DFT results

* amorphous In-Ga-Zn oxide (In:Ga:Zn = 2:2:1), O atom (bonded to 2 In, 1 Ga and 1 Zn; 3.43 Å from the defect) at interstitial H (charge -1; as H on metal; nearest metals Ga at 1.7 Å, Zn at 1.7 Å, In at 3.0 Å, Ga at 3.0 Å and In at 3.2 Å): r2SCAN (remark: not checked against measurements; a learned potential made the glass; usually not the lowest form at this charge; includes a lasting rearrangement of the glass; without the cell's charged background, about 0.2 eV higher per unit of positive charge; with the core hole its sign may differ) initial-state O 1s binding-energy shift (relative to its element's mean in the defect-free film) 0.10 eV, initial-state O 1s binding-energy shift (relative to the same atom without the defect) 0.13 eV
* monoclinic (P21/c) Hf0.5Zr0.5O2, clamped to the polar phase's (001) plane at -1% biaxial strain, in its own lowest orientation, one quasi-random Hf16Zr16O64 cell: PBEsol (remark: not checked against measurements) shortest edge of the pseudocubic cell 4.984 Å, middle edge of the pseudocubic cell 5.190 Å, longest edge of the pseudocubic cell 5.313 Å
* slab of AlN(0001) with NH3 on one quarter of the topmost Al atoms and NH2 on all the others, etch step *Al + *NH2 + HI(g) → *Al-I + NH3(g) (HI turning NH2 into NH3), 1.00 nm² cell: r²SCAN+rVV10 (remark: the polar slab has an unscreened field; the saddle covers only a later part of the step; the saddle may be that of another motion; so low a frequency is only rough) lower bound on the transition state's imaginary frequency 96 cm-1
* HfO2, tetragonal, S.G. P42/nmc, cation sites 6.25% La and 6.25% Nb, stress-free, one quasi-random Hf28La2Nb2O64 cell: HSE06 on r²SCAN+rVV10 geometries (remark: not checked against measurements; the tetragonal cell is distorted, and is tetragonal only on average) highest filled level relative to the polar Pca21 phase's (aligned at the anions) -0.04 eV, lowest empty level relative to the polar Pca21 phase's (aligned at the anions) 0.19 eV
* tetragonal HfO2 in P42/nmc with Y at 6.25% of the cation sites, compensating O vacancies at 1.56% and non-compensating O vacancies at 3.12% of the O sites, stress-free, one quasi-random Hf30Y2O61 cell: r2SCAN (remark: the same calculation in r2SCAN+rVV10 missed its lab check; the tetragonal cell is distorted, and is tetragonal only on average; the cell is held, and may deform if free; functionals disagree widely) mean static permittivity (at fixed strain) 75.5, lowest principal static permittivity (at fixed strain) 20.4, middle principal static permittivity (at fixed strain) 46.3, highest principal static permittivity (at fixed strain) 159.6
* the reaction AlCl4* → AlCl3* + Cl* on Al-terminated Al3Ti(110): optB88-vdW//rev-vdW-DF2 (remark: the same calculation in rev-vdW-DF2 missed its lab check) activation barrier from the adsorbed reactant 0.01 eV
* low-density amorphous structure of InGaZnO4 at 4.75 grams per cubic centimetre, O atom (bonded to 2 Ga and 1 Zn; 3.94 Å from the defect) at interstitial H (charge +1; as a hydroxyl; nearest metals Ga at 2.3 Å, Ga at 2.6 Å, In at 2.7 Å, Ga at 2.9 Å and Ga at 3.1 Å): r2SCAN (remark: such values missed their lab check; a learned potential made the glass; includes a lasting rearrangement of the glass) quadrupole coupling C_Q of ¹⁷O 4.88 MHz, field-gradient asymmetry η 0.58
* bare TiN(100) slab, reaction WF6 → WF5* + F* at a full inhibitor layer of acetylacetone (enol) (bound by Hacac → C5H7O2* + ½ H2; 3.4 per nm²), less one molecule per cell,, 1.78 nm² cell, gas at 10 Pa: transition-state theory on rev-vdW-DF2//r²SCAN+rVV10 (remark: not checked against measurements; from a constrained structure, not a true saddle; its electronic state is in doubt; the adsorbed precursor is ionized, so this holds only at about one per cell; the rate leaves out the wait in a deeper state, so may be far too fast; the top may be a constrained point on the way into the layer; with estimated vibrations) Arrhenius activation energy of the reaction from the adsorbed state (400 °C) 0.51 eV, log10 of the rate constant of the reaction from the adsorbed state in s⁻¹ (400 °C) 8.3
* RuAl (Pm-3m), Ti on Al's site at the antiphase boundary on (110), with a shift of 1/2[1-11], after sliding sideways from the ideal structure: r2SCAN (remark: not checked against measurements) segregation energy (on the site nearest the fault plane, negative if bound) -0.043 eV
* reaction CH3C(CH2)C(CH2)(CH3)O* → dmbd* + O* on Ru(0001), dmbd: 2,3-dimethylbutadiene: RPBE//rev-vdW-DF2 (remark: not checked against measurements) reaction energy (each species adsorbed separately) -1.16 eV
* β-Si3N4(0001) (6.0 NH2 nm⁻², 6.0 NH nm⁻²) covered with 2.7 nm⁻² of adsorbed HCl, reaction HCl(g) → HCl(surface, split or whole), 1.50 nm² cell: RPBE//r²SCAN+rVV10 (remark: not checked against measurements) mean reaction energy (from zero up to this coverage) -0.78 eV, mean reaction energy (from 1.3 per nm² up to this coverage) -0.96 eV
* gaseous AlClI, name: chloroiodoaluminium: r²SCAN-D4//ωB97X-D3(BJ) (remark: not checked against measurements) vertical ionization energy 8.42 eV, vertical electron affinity 1.67 eV, adiabatic electron affinity 2.27 eV, anion vertical detachment energy 2.70 eV
* Cl_ad on free-standing ML 2H-MoSe2: HSE06 (remark: such sites, shapes and spins missed their lab check) net spin moment (charge +1) 0.0 μB, distance from the Cl atom to its nearest neighbour, Se (charge +1) 2.17 Å, height of the Cl atom above the sheet's outer atomic plane (charge +1) 1.98 Å, Bader charge of the Cl atom (charge +1) -0.28 e, net spin moment (charge 0) 1 μB, distance from the Cl atom to its nearest neighbour, Se (charge 0) 2.54 Å
* amorphous In-Zn mixed oxide with a molar In-to-Zn ratio of 1:1, O atom (bonded to 1 In and 3 Zn; 3.24 Å from the defect) at interstitial H (charge -1; as a hydroxyl; nearest metals Zn at 2.2 Å, Zn at 2.4 Å, In at 2.6 Å, In at 2.6 Å and In at 2.7 Å): LAK on r²SCAN geometries (remark: such values missed their lab check; a learned potential made the glass; metals trap two of the electrons, and in HSE06 such forms are almost never as stable as charge +1; includes a lasting rearrangement of the glass) quadrupole coupling C_Q of ¹⁷O 2.25 MHz
* gas-phase dissociative ionization e⁻ + GaMe2(iBu) → GaMe(iBu)⁺ + CH3 + 2 e⁻: B2GP-PLYP-D3(BJ)//ωB97X-D3(BJ) (remark: not checked against measurements) thermochemical threshold energy at 0 K 8.77 eV
* the reaction H2O* + O* → 2 OH* on Ir(211): rev-vdW-DF2 (remark: not checked against measurements) reaction energy (each species adsorbed separately) -0.44 eV
* a-InGaZnO (In:Ga:Zn = 1:1:4), O atom (bonded to 2 In and 2 Zn; 3.00 Å from the defect) at an O vacancy (charge 0; the missing O was bonded to 4 Zn; nearest metals Zn at 1.7 Å, Zn at 1.8 Å, Zn at 2.0 Å, Zn at 2.1 Å and Zn at 2.8 Å): r2SCAN (remark: not checked against measurements; a learned potential made the glass; with the core hole its sign may differ) initial-state O 1s binding-energy shift (relative to its element's mean in the defect-free film) 0.39 eV, initial-state O 1s binding-energy shift (relative to the same atom without the defect) -0.06 eV
* a-InGaZnO (In:Ga:Zn = 2:1:2), O atom (bonded to 1 In, 1 Ga and 2 Zn at 1.85 to 2.38 Å), defect-free, quenched sample 1: HSE06 on r²SCAN geometries (remark: such values missed their lab check; a learned potential made the glass) quadrupole coupling C_Q of ¹⁷O 2.76 MHz
* gaseous Se(NEt2)2: PBE0-D3(BJ) shortest Se-N distance (centre to ligand) 1.836 Å, longest Se-N distance (centre to ligand) 1.853 Å, intrinsic atomic orbital charge on the central Se 0.41 e, Bader charge on the central Se 0.69 e
* gas-phase protolysis Ti(N(CH3)2)4 + NH3 → Ti(N(CH3)2)3(NH2) + HN(CH3)2: r²SCAN-D4//ωB97X-D3(BJ) (remark: the same calculation in ωB97M-V missed its lab check on transition metals' reaction enthalpies) reaction enthalpy at 298 K 13.4 kJ/mol
* polar orthorhombic ZrO2 (space group 29) with a cation-site Ce fraction of 6.25%, (111) film at 0% biaxial strain, one quasi-random Zr30Ce2O64 cell, uniform polarization reversal through the tetragonal structure: PBEsol (remark: the same calculation in r2SCAN+rVV10 missed its lab check; real films switch at far lower fields) intrinsic coercive field from the path's steepest slope (forward) 8.4 MV/cm, intrinsic coercive field from the path's steepest slope (backward) 8.4 MV/cm
* OH⁻ + Rh DEA channel of gaseous Rh(OH): PBE0-D3(BJ)//ωB97X-D3(BJ) (remark: not checked against measurements; a ground state's spin is unsure; an atom's spin-orbit lowering may be too small) thermochemical threshold energy at 0 K 1.34 eV
* freestanding ZrO2 membrane with (100) faces and 8 cation layers, derived from the tetragonal P42/nmc polymorph, indexed on a 3.6 × 3.6 × 5.2 Å cell, with 3 × (O replaced by 2 F) on each face per 37 Å² cell: r²SCAN+rVV10 (remark: not checked against measurements; it may have no barrier to the lower form; only metastable) mean bond length in cation layer 7 (counted from the face with the higher vacuum level) 2.157 Å, mean bond length in cation layer 8 (counted from the face with the higher vacuum level) 2.063 Å
* bare Si(100) slab with p(2×2) dimer buckling, surface Si atom (bonded to 3 Si, and to C of the adsorbate; 0.2 Å below the adsorbate-free surface's top heavy atom) beside reacted SiMe3(OMe) (split into C3H9OSi (on Si) and CH3 (on Si)), coverage 0.85 per nm²: r²SCAN on r²SCAN+rVV10 geometries (remark: other products may be lower) Bader charge of Si (ground state) 0.86 e, Bader charge of Si (with the core hole, counting its charge) -0.67 e
* a-InGaZnO (In:Ga:Zn = 2:1:1), O atom (bonded to 1 In, 1 Ga and 1 Zn; 2.71 Å from the defect) at an O vacancy holding two H (charge 0; as two H on metals; the missing O was bonded to 3 In and 1 Zn; nearest metals In at 2.0 Å, In at 2.2 Å, In at 2.3 Å, Zn at 3.1 Å and Ga at 3.6 Å): HSE06 on r²SCAN geometries (remark: such values missed their lab check; a learned potential made the glass) quadrupole coupling C_Q of ¹⁷O 5.85 MHz
* O vacancy near the interface of SiO2 on the polar faces of GaN, 0.7 Å into the amorphous SiO2 from interface 1, the Ga face, (0001), of GaN against SiO2, total charge +2, reaction: H in the O vacancy + H on a nearby anion → the vacancy + H2: HISS (remark: one path at one site in one model; not checked against measurements) reverse barrier 1.08 eV
* clean copper (111) surface, ordered monolayer of the phosphonic acid C6H7O3P (R-PO(OH)2 → RPO3H* + ½ H2, R = phenyl), 5.21 molecules per nm², 2 per cell: rev-vdW-DF2 (remark: this kind of calculation missed its lab check; such tilts were far too large) mean tilt of the tails from the surface normal 14.5 degrees
* Al/F co-substituted polar orthorhombic HfO2, Al at 6.25% of the cation sublattice and F at 3.12% of the anion sublattice, stress-free, one quasi-random Hf30Al2O62F2 cell, uniform polarization reversal with oxygen crossing the cation planes, through Pbcm: PBEsol (remark: not checked against measurements) switching barrier 152.0 meV per formula unit, energy of the reversed state relative to the start, with the dopants left in place 5.6 meV per formula unit, spontaneous polarization (half the charge switched along c) 71.1 μC/cm²
* 3-layer InSe slab with the stacking sequence AbbA BccB CaaC, sites lettered from the bottom, anions in capitals: rev-vdW-DF2 (remark: not checked against measurements) lattice constant (fixed at the lone layer's) 4.035 Å, interlayer binding energy (per interface) 15.87 meV/Å², electrostatic potential step (vacuum above minus below) -15.1 mV, out-of-plane 2D polarization (positive upward) -0.134 pC/m
* metallic silver, Co-vacancy complex (Co(Ag)–V(Ag)), in the lowest form on its migration path: PBEsol (remark: a rival form or path lies close; this method missed its lab check) lowest principal value of the elastic dipole (positive if it expands the crystal) -8.0 eV, middle principal value of the elastic dipole (positive if it expands the crystal) -7.9 eV, highest principal value of the elastic dipole (positive if it expands the crystal) -7.9 eV
* N dangling bond (backed by three Ga) with O in place of the N near the interface of SiO2 on the polar faces of Al0.25Ga0.75N, 1.1 Å into the Al0.25Ga0.75N from interface 2, the N face, (000-1), of Al0.25Ga0.75N against SiO2: HSE06 (remark: one site in one model; not checked against measurements) passivation reaction energy (negative if exothermic) exchanging atoms with O2 molecules and N2 molecules (Fermi level at mid-gap of Al0.25Ga0.75N) -4.38 eV
* a-InGaZnO (In:Ga:Zn = 1:3:6), O atom (bonded to 1 Ga and 3 Zn; 3.48 Å from the defect) at an O vacancy (charge 0; the missing O was bonded to 1 In, 1 Ga and 1 Zn; nearest metals Ga at 1.7 Å, In at 1.8 Å, Zn at 2.5 Å, Zn at 3.3 Å and Zn at 3.5 Å): HSE06 on r²SCAN geometries (remark: such values missed their lab check; a learned potential made the glass) quadrupole coupling C_Q of ¹⁷O -2.74 MHz